Calculated properties

| Compound | Symmetry | System | Method | Result |
|---|---|---|---|---|
| tricobalt tetrasulfide | I41/amd | - | DFT-PBEsol | density of states within about 0.4 eV of the Fermi energy 0.621 states/eV per atom |
| ordered Hf0.5Ti0.5N | P4/mmm | - | DFT-r2SCAN | density of states within about 0.4 eV of the Fermi energy 0.396 states/eV per atom |
| Al3 S4 | Fd-3m | V_Al[0] defect (4-fold site), 56-atom host supercell | AM05 | density of states within about 0.4 eV of the Fermi energy 0.162 states/eV per atom |
| ordered PdGe0.5Si0.5 | Pmn21 | In_Ge defect, dopant: In, 12.5% | DFT-PBEsol | density of states within about 0.4 eV of the Fermi energy 0.268 states/eV per atom |
| ordered In0.5Al0.5As0.5Sb0.5 | R3m | Si_As defect, dopant: Si, 14.3% | DFT-r2SCAN | density of states within about 0.4 eV of the Fermi energy 0.396 states/eV per atom |
| ordered PtSi0.75Ge0.25 | Pm | - | DFT-PBEsol | density of states within about 0.4 eV of the Fermi energy 0.248 states/eV per atom; ΔE_mix vs. Pnma PtSi and Pnma PtGe 4.109 meV/atom |
| C3 Nb1 Ta1 Ti1 | I4mm | Ti_Nb[0] defect, 30-atom host supercell | DFT-PBE | density of states within about 0.4 eV of the Fermi energy 0.325 states/eV per atom |
| ScAgGe | P-62m | Si substituting for Ge (next to 3 Ag and 6 Sc), 1 in 9 | revTPSS | density of states within about 0.4 eV of the Fermi energy 0.236 states/eV per atom |